Calculated properties

Cu2TiY (P4/mmm, No. 123) by DFT-PBEsol → density of states within about 0.2 eV of the Fermi energy 1.129 states/eV per atom, average electron speed at the Fermi level 2.470 10⁵ m/s, degree of spin polarisation around EF 27.66 %, shear modulus (VRH average) 35.84 GPa, E_Hill 96.32 GPa, elastic stiffness coefficient c11 129.1 GPa